When Ba7 Bi1 Cu4 Ir4 O24 (#2) is calculated with r2SCAN+U, the E<sub>f</sub> is -1.78 eV/atom.

We ran r2SCAN on Co3 Ni1(20-21) (#194) and found that its surface energy σ is 2.57 J/m2.

When Fe2 Mg1 Ti3 Zn1 (#65) is calculated with r2SCAN, the volume is 15.1 Å^3/atom.

We ran r2SCAN+rVV10 on Br1 Mn1 Se15 W7 (#8) and found that its E<sub>f</sub> is -0.55 eV/atom.